Cl/Si(100)-(2×1) with Cl-Si-Si-Cl dimers, etch step (*Si)2(*SiCl)SiCl + H2O(g) + H2O(g) → (*Si)2(*SiCl)Si(OH) + HCl(g) + H2O(g) (H2O replacing Cl, with a second H2O as the proton's relay), 1.18 nm² slab model by HSE06-D3(BJ)//r2SCAN+rVV10 with a CCSD(T) cluster correction (remark: r2SCAN+rVV10 missed its lab check on barriers) -> E_act (adsorbed reactants → TS) 0.25 eV, transition-state energy relative to the separated reactants 0.00 eV, reverse barrier from the adsorbed products 0.47 eV, largest forward energy span between any two states of the reaction profile, including desorption 0.62 eV
bare TiN(100) surface, reaction CF3C2H4SH → C3H4F3S* + H* (by C-H scission, with the H going to the surface's N), slab cell with a surface area of 1.16 nm² by optB88-vdW//r2SCAN+rVV10 (remark: r2SCAN+rVV10 missed its lab check on barriers) -> surface reaction barrier starting from the adsorbed state 0.98 eV, transition-state energy relative to the separated reactants 0.01 eV
OH-terminated amorphous Al2O3 (7.2 OH nm⁻²), reaction MeSH → SMe* + H* (by S-H scission; MeSH = methanethiol), slab cell with a surface area of 1.11 nm² by ωB97M-V//r2SCAN+rVV10 (remark: r2SCAN+rVV10 missed its lab check on barriers; one patch of a glass that a learned potential made; the slab has a lower form) -> surface reaction barrier starting from the adsorbed state 0.96 eV, transition-state energy relative to the separated reactants 0.17 eV
OH-terminated α-cristobalite SiO2(101), 4.9 single SiOH/nm², reaction O-HfI3* + H2S → O-HfI2(SH)* + HI (co-reactant's ligand exchange; following O-H* + HfI4 → O-HfI3* + HI; the grafted Hf is bonded to one O and one OH of the surface), lateral cell area of 1.63 nm² by rev-vdW-DF2//r2SCAN+rVV10 (remark: r2SCAN+rVV10 missed its lab check on barriers) -> barrier height referenced to the adsorbed state 0.87 eV, transition-state energy relative to the separated reactants 0.35 eV, reverse barrier from the adsorbed products 0.17 eV, maximum uphill energy along the full pathway through desorption, from any state to any later one 1.00 eV
hydrogenated amorphous silicon carbonitride (SiCN:H) with 39% H (modelled as Si36N22C28H54), reaction Si-N + HBr → Si-Br + H-N of one molecule with one Si-N bond, at one 1.76 Å bond picked for a low transition state, with the attacked Si bonded to 1 H, 1 N and 2 C, and the leaving N to 3 Si at angles of 112° and 128° to the bond by rev-vdW-DF2 on r2SCAN+rVV10 geometries (remark: barely checked against measurements; the glass is a bond-switching model; probably about 0.2 eV too low, to judge by coupled cluster on molecules; the molecule is no longer intact at the start; a higher saddle may lie on the way) -> Ea (from the molecule's lowest state next to the bond) 0.70 eV
monoclinic ZrO2(001) with a bridging hydroxyl coverage of 7.5 OH/nm², reaction O-Hf(NEtMe)3* + H2O → O-Hf(NEtMe)2(OH)* + HNEtMe (co-reactant's ligand exchange; following O-H* + Hf(NEtMe)4 → O-Hf(NEtMe)3* + HNEtMe; the grafted Hf is bonded to two O and one OH of the surface), lateral cell area of 1.07 nm² by HSE06-D3(BJ)//r2SCAN+rVV10 (remark: r2SCAN+rVV10 missed its lab check on barriers; a higher saddle may lie on the way; the barrier may be largely the molecule's release from another site) -> barrier height referenced to the adsorbed state 0.77 eV, transition-state energy relative to the separated reactants -0.08 eV, reverse barrier from the adsorbed products 1.11 eV
clean Si(001)-(2×1) under −3.0% biaxial strain, reaction Ga (second layer) + Si (top layer) → Ga (top layer) + Si (second layer) (direct exchange between the top two layers; the two bonded atoms swap places directly, with no adatom or vacancy to help), lateral cell area of 2.22 nm² by r2SCAN+rVV10 (remark: not checked against measurements) -> ΔE‡ (from an intermediate) 0.99 eV, barrier for the reverse reaction 1.49 eV
β-Si3N4(0001) with 6.0 OH and 6.0 NH per nm², etch step (*N)2(*NH)Si(OH) + HCl(g) → (*N)2(*NH)SiCl + H2O(g) (HCl replacing OH), 1.50 nm² cell by r2SCAN+rVV10 (remark: this method missed its lab check on barriers; a lower path may exist; the surface is metastable, as it has a lower form) -> E_act (adsorbed reactants → TS) 1.87 eV, transition-state energy relative to the separated reactants 1.50 eV, reverse barrier from the adsorbed products 1.66 eV
clean (110) surface of InP, reaction AsH2C(CH3)3(g) → AsHC(CH3)3* + H* (dissociative adsorption; AsHC(CH3)3 goes to the In atom and H to the P atom) at two bonded surface atoms (bare In and bare P), lateral cell size 1.47 nm² by r2SCAN+rVV10 (remark: this method missed its lab check on barriers) -> E_act (adsorbed reactants → TS) 1.09 eV, transition-state energy relative to the separated reactants 0.08 eV, activation energy of the backward reaction 1.22 eV
clean Si0.75Ge0.25(001)-2×1, strained to the lattice of Si (−1.0%), reaction B (adatom) + Si (top layer) → B (top layer) + Si (adatom) (an adatom's exchange into the top layer), 2.36 nm² cell by rev-vdW-DF2//r2SCAN+rVV10 (remark: not checked against measurements; one random arrangement of the alloy) -> activation energy Ea 0.86 eV, barrier for the reverse reaction 1.30 eV
amorphous MoO3 with 4.1 OH/nm² (model of the native oxide on Mo), reaction Ru(EtCp)2 → C14H17Ru* + H* (by C-H scission; Ru(EtCp)2 = bis(ethylcyclopentadienyl)ruthenium), slab cell with a surface area of 1.46 nm² by optB88-vdW//r2SCAN+rVV10 (remark: r2SCAN+rVV10 missed its lab check on barriers; a lower path may exist; an electron probably moves on adsorption; its electronic state is in doubt; one patch of a glass that a learned potential made; the adsorbed molecule is an ion) -> surface reaction barrier starting from the adsorbed state 1.51 eV
Ge(100)-(2×1), with one H on each dimer atom, etch step (*Ge)2(*GeH)GeH + HF(g) → (*Ge)2GeHF + *GeH2 (HF breaking the Ge-Ge dimer bond), 1.28 nm² cell by rev-vdW-DF2//r2SCAN+rVV10 (remark: r2SCAN+rVV10 missed its lab check on barriers) -> E_act (adsorbed reactants → TS) 1.22 eV, transition-state energy relative to the separated reactants 1.07 eV, reverse activation barrier 1.34 eV
otherwise H-covered Si(001)-2×1, reaction SiH2Cl2(g) → SiH2Cl* + Cl* (dissociative adsorption; SiH2Cl goes to the Si atom and Cl to the Sb atom) at the two atoms of one dimer (bare Si and bare Sb), 2.36 nm² cell by RPBE//r2SCAN+rVV10 (remark: r2SCAN+rVV10 missed its lab check on barriers; other bonds change too; the surface rearranged as it relaxed) -> E_act, measured from the start of the reaction coordinate 1.12 eV, transition-state energy relative to the separated reactants 1.33 eV, barrier for the reverse reaction 0.72 eV, energetic span δE, max(Ej − Ei) with state j after state i 1.33 eV
amorphous HfO2 with 6.7 OH per nm², reaction C4H9S* → C4H8 + S* + H* at a full inhibitor layer of butanethiol (bound by BuSH + OH* → C4H9S* + H2O; 3.3 per nm²), 1.19 nm² cell by ωB97M-V//r2SCAN+rVV10 (remark: r2SCAN+rVV10 missed its lab check on layers' densities and losses; one patch of a glass that a learned potential made) -> reaction barrier 2.48 eV, heat of reaction at the DFT energy level (ΔE), to adsorbed products 1.06 eV, overall reaction energy to the desorbed, non-interacting products 1.86 eV, product desorption energy 0.80 eV
Si0.5Ge0.5(001)-(2×1) at the Si in-plane lattice parameter (ε = −2.0%), otherwise clean, reaction Cl* + H* → HCl(g) (recombinative desorption) at neighbouring atoms of two dimers in one row (Si-Cl and Si-H), lateral cell area of 2.36 nm² by r2SCAN+rVV10 (remark: this method missed its lab check on barriers; one random arrangement of the alloy; the saddle may be that of another motion) -> activation energy Ea 2.31 eV, reverse barrier from the adsorbed products 0.07 eV, maximum uphill energy along the full pathway through desorption, from any state to any later one 2.65 eV
ZnF2 (110) surface, ligand transfer F* + AlCl(CH3)2 → CH3* + AlFCl(CH3), which hands CH3 to a top Zn atom (originally bonded to 5 F), A = 1.65 nm² per surface cell by ωB97M-V//r2SCAN+rVV10 (remark: r2SCAN+rVV10 missed its lab check on barriers; a higher saddle may lie on the way) -> E(TS) − E(adsorbed state) 0.05 eV, transition-state energy relative to the separated reactants -2.08 eV, reverse barrier from the adsorbed products 0.00 eV, effective activation energy Ea,eff (largest uphill climb from any state to a later one, desorption included) 2.50 eV
(110) face of tungsten with a half monolayer of atomic oxygen adsorbed in threefold hollow positions (2×1 periodicity), reaction aniline → NHPh* + H* (by N-H scission, on the surface's metal atoms), slab cell with a surface area of 1.13 nm² by r2SCAN+rVV10 (remark: this method missed its lab check on barriers) -> surface reaction barrier starting from the adsorbed state 1.10 eV, transition-state energy relative to the separated reactants -0.25 eV
bare Ru(0001) slab, reaction Ru(cymene)(chd) → C16H21Ru* + H* (by C-H scission; Ru(cymene)(chd) = (1,3-cyclohexadiene)(p-cymene)ruthenium) at a full inhibitor layer of aniline (bound by aniline → C6H6N* + ½ H2; 1.9 per nm²), less one molecule per cell,, slab cell with a surface area of 1.57 nm² by optB88-vdW//r2SCAN+rVV10 (remark: not checked against measurements; a higher saddle may lie on the way; crowded by its periodic images) -> surface reaction barrier starting from the adsorbed state 0.40 eV
OH-terminated amorphous TiO2 (4.1 OH nm⁻²), reaction Ru(cymene)(chd) → Ru(cymene)* + chd (Ru(cymene)(chd) = (1,3-cyclohexadiene)(p-cymene)ruthenium), slab cell with a surface area of 1.46 nm² by HSE06-D3(BJ)//r2SCAN+rVV10 (remark: r2SCAN+rVV10 missed its lab check on barriers; a higher saddle may lie on the way; a lower path may exist; a spin crossing wasn't calculated; one patch of a glass that a learned potential made; the saddle covers only part of the step) -> surface reaction barrier starting from the adsorbed state 1.49 eV, transition-state energy relative to the separated reactants -0.07 eV
H-covered GaN(000-1), reaction GaH(g) + H* → GaH2* (insertion in a surface bond) at a surface N atom, H on three top atoms in four, 1.05 nm² cell by r2SCAN+rVV10 (remark: not checked against measurements) -> barrier height referenced to the adsorbed state 1.25 eV, transition-state energy relative to the separated reactants -0.34 eV, barrier for the reverse reaction 1.45 eV
amorphous InGaZnO4 surface with 6.9 OH groups per square nanometer, reaction OH* + N2H4 → NHNH2* + H2O (surface group's replacement), lateral cell size 1.16 nm² by HSE06-D3(BJ)//r2SCAN+rVV10 (remark: not checked against measurements; a higher saddle may lie on the way; one patch of a glass that a learned potential made; the barrier may be largely the molecule's release from another site) -> E_act (adsorbed reactants → TS) 1.13 eV, transition-state energy relative to the separated reactants -0.12 eV, reverse barrier from the adsorbed products 0.89 eV, maximum rise in energy from any state to a later one on the full reaction and desorption profile 1.13 eV
Si0.75Ge0.25(001) 2×1, H-covered, strained to Si, −1.0%, reaction Ge2H6(g) + H* → GeH3* + GeH4(g) (exchange with a surface group; the molecule's Ge atom gives one of its own H atoms to the leaving group, and takes the surface's) at a surface Si atom, lateral cell area of 2.36 nm² by ωB97M-V//r2SCAN+rVV10 with a CCSD(T) cluster correction (remark: not checked against measurements; one random arrangement of the alloy; the saddle covers only part of the step) -> barrier height referenced to the adsorbed state 1.84 eV, transition-state energy relative to the separated reactants 1.36 eV, reverse barrier from the adsorbed products 1.75 eV, maximum uphill energy along the full pathway through desorption, from any state to any later one 1.84 eV
stepped (000-1) surface of 4H-SiC (bilayer step height), all other surface sites capped by H, reaction CH3* + H* → CH4(g) (recombinative desorption) at an atom of a step's edge and a top atom bonded to it (Si-CH3 and C-H), lateral cell area of 2.62 nm² by r2SCAN+rVV10 (remark: this method missed its lab check on barriers) -> activation energy Ea 3.38 eV, reverse barrier from the adsorbed products 0.99 eV
adsorbate-free (10-10) surface of wurtzite-type ZnO, reaction SiMe3(NMe2) → SiMe3* + NMe2* (dissociative adsorption), lateral cell area of 1.34 nm² by rev-vdW-DF2//r2SCAN+rVV10 (remark: r2SCAN+rVV10 missed its lab check on barriers) -> barrier height referenced to the adsorbed state 0.73 eV, transition-state energy relative to the separated reactants -0.71 eV